DFT results

- Mg₃Ti₉O₂₀ [Cm, #8]: r²SCAN elongation of the equilibrium morphology 1.1, Wulff shape flatness 1.05, percentage of total facet area from the dominant form in the equilibrium morphology 48 %, area-weighted mean surface energy from the Wulff construction 0.937 J m-2, formation energy of a 5-nanometer particle -3.178 eV per atom, sphericity of the equilibrium crystal shape 0.87
- Bi₁₅Sc₁₆OsO₄₈ [P1, #1]: r²SCAN ΔEf -2.50 eV per atom
- PbAc2I2 [P-3m1]: HSE calculated VBM–CBM gap 0.67 eV
- ecandrewsite (zinc metatitanate), gap: HSE06: the Bethe-Salpeter equation (on r2SCAN's bands, from HSE06's gap) first optically allowed excitonic transition energy (using the HSE06 bandgap) 4.36 eV